DFT results

r2SCAN run on Cu1 Rh1 Ti4 in P4/mmm finished: ab-plane electron-phonon resistivity at room temperature = 18.26 uOhm cm, phonon-limited resistivity along the c axis at room temperature = 51.86 uOhm cm, electron-phonon coupling constant λ = 0.230, 300 K electron mean free path = 8.384 nm